First-principles data

| compound | system | theory | remark | result |
|---|---|---|---|---|
| cleavage of the Hf–O bond by aqueous F⁻ in the HfF3-OHf(OH)3 cluster model of HfO2 | with 3 extra explicit water molecules and 1 M etchant, route where the new group first attaches to the metal | ωB97M-V/C-PCM//B3LYP-D4 | this method missed its lab check; the change with temperature is unreliable; the metal has fewer neighbors than in many solids, so may react far more easily than its film; the metal may hold too few waters; ωB97M-V's barriers on metals are below measured ones; forms with a further bridge, which can be much lower, were left out | log10 of the Eyring rate constant per bond (s⁻¹) at 80 °C and 1 M etchant 0.8 |
| ZnO | rhenium on the zinc site (Re_{Zn}), net spin moment: 2 μB for charge +3, 3 μB for charge +2 | hybrid DFT (HSE06) | such values missed their lab check | relaxation energy in charge state +3, from the equilibrium geometry of charge state +2 1.38 eV; Huang–Rhys factor in charge state +3, starting from the geometry of charge state +2 51; effective vibrational quantum ħΩ at charge +3 along the generalized coordinate Q between charge states +3 and +2 24 meV; effective vibrational quantum ħΩ at charge +2 along the generalized coordinate Q between charge states +3 and +2 26 meV; PL FWHM (0 K, hole capture, initial charge +2) 0.46 eV |
| amorphous InGaO_x (In/Ga = 1/2) | Ga atom (neighbours O at 1.86, 1.92, 2.11 and 2.25 Å; H at 1.53 Å; nearest metal Ga at 2.85 Å; 1.53 Å from the defect) at an O vacancy holding two H (charge 0; as two H on metals; the missing O was bonded to 2 In and 1 Ga; nearest metals Ga at 1.9 Å, Ga at 2.7 Å, In at 2.9 Å, Ga at 3.2 Å and In at 3.3 Å) | r2SCAN ΔSCF | not checked against measurements; a learned potential made the glass | Ga 2p core-level binding energy shift relative to the Ga average in the defect-free film -0.01 eV |
| aqueous cleavage of the Si-H bond of SiF3-H by F⁻ with NH4⁺ | reactants plus 3 explicit H2O, preformed etchant complex conc. 1 M, associative mechanism, alt. to lowest path found | DLPNO-CCSD(T)/CBS//B3LYP-D4 plus ωB97M-V/SMD solvation | this method missed its lab check; rough, as a constrained structure stands in for a saddle | Gibbs free energy barrier at 25 °C (largest rise from the reactants or any preceding minimum) 80.7 kJ/mol |